Calculated properties

crystal & method & E$_{form}$ [eV/atom] & experimental value \\
\hline
palmierite-type strontium phosphate & rVV10 & -3.04 & formation enthalpy -985.4 kcal/mol, or -3.287 eV/atom (298 K) \\